At the r2SCAN+rVV10 level, C10H16N4O5 (C2/c) shows a formation energy from the elements of -0.43 eV atom⁻¹.
According to r2SCAN+rVV10, CeHBrCl (P-6m2) has a formation energy from the elements of -1.91 eV atom⁻¹.
At the r2SCAN level, ordered Mg3In0.5Ga1.5 (P2_1/m) shows a formation energy from the elements of -0.11 eV atom⁻¹.
According to r2SCAN, Mg8RuAu2 (Immm) has a formation energy from the elements of -0.29 eV atom⁻¹.
At the r2SCAN level, Rh5Pt4Zn (Pmmm) shows a formation energy from the elements of -0.08 eV atom⁻¹.
At the r2SCAN level, Ag4Sn (I4/m) shows a formation energy from the elements of 0.03 eV atom⁻¹.
At the r2SCAN+rVV10 level, Na3Ba2PaS6 (C2/m) shows a formation energy from the elements of -1.92 eV atom⁻¹.
At the r2SCAN+rVV10 level, Sr2OSe (P2_1/c) shows a formation energy from the elements of -2.62 eV atom⁻¹.
At the r2SCAN level, Li2TlAsS4 (I-42m) shows a formation energy from the elements of -0.76 eV atom⁻¹.
According to r2SCAN, Ca2Cu2Sn (C2/c) has a formation energy from the elements of -0.39 eV atom⁻¹.
At the r2SCAN level, LaMgZnIn2 (I-4m2) shows a formation energy from the elements of -0.44 eV atom⁻¹.
At the r2SCAN+rVV10 level, Cs3TaCl7 (P4/mbm) shows a formation energy from the elements of -2.06 eV atom⁻¹.
According to r2SCAN, Hf6Pd7Al16 (Fm-3m) has a formation energy from the elements of -0.75 eV atom⁻¹.
According to r2SCAN+U+rVV10, RbCr2Cl6 (P-31m) has a formation energy from the elements of -1.57 eV atom⁻¹.
According to r2SCAN+rVV10, Au2SnTe (P2_1/m) has a formation energy from the elements of -0.04 eV atom⁻¹.
At the r2SCAN level, Yb8Cl17 (C2/c) shows a formation energy from the elements of -2.65 eV atom⁻¹.